PET-OMat-S (machine-learned potential) run on Pt2Cu2Mn (R-3m) (remark: not the ground state) finished: volume = 14 Å³/atom
LDA run on trigonal gold silver fluoride (AuAgF6) (No. 149) finished: volume = 13 Å³/atom
LDA run on orthorhombic C2Cl4N3As (No. 63) finished: volume = 18 Å³/atom
PET-OMat-S+D3(BJ) (machine-learned potential) run on rhombohedral SnC (tin carbide) (No. 160) finished: volume = 16 Å³/atom
GGA-PBEsol run on Au6Mn5 (Immm) (remark: not the ground state) finished: volume = 16 Å³/atom
PET-MAD-S 1.6 (machine-learned potential) run on tetragonal strontium magnesium arsenide (SrMg6As2) (No. 123), at 3 GPa finished: volume = 22 Å³/atom
PET-MAD-S 1.6 (machine-learned potential) run on tetragonal cesium platinum fluoride (Cs2PtF5) (No. 123) finished: volume = 22 Å³/atom
HSE run on tetragonal P2O2Te (No. 139) finished: volume = 14 Å³/atom